Calculations on Ni1 Pd1 Pt4 (P4/mmm, no. 123) with DFT-r2SCAN yield a d ln M/d ln V of 1.22 and a bulk modulus of 242 GPa.
Calculations on Au1 Ba2 Ga1 (R3m, no. 160) with r²SCAN+rVV10 yield a d ln M/d ln V of -4.50 and a bulk modulus of 13.6 GPa.
With DFT-r2SCAN, we obtain for N1 Pt1 V1 Zr2 (P4/mmm, no. 123) a d ln M/d ln V of 1.03 and a bulk modulus of 192 GPa.
Calculations on As3 Mn1 Rh4 Sr2 (P-4m2, no. 115) with DFT-r2SCAN yield a d ln M/d ln V of 0.42 and a bulk modulus of 119 GPa.